Computed values

Zr4C3N [Pm-3m]; rVV10 (remark: doubtful: it includes the strain energy of another functional's geometry); energy relative to the composition-weighted average of ZrN and ZrC in their Fm-3m forms -40.49 meV/atom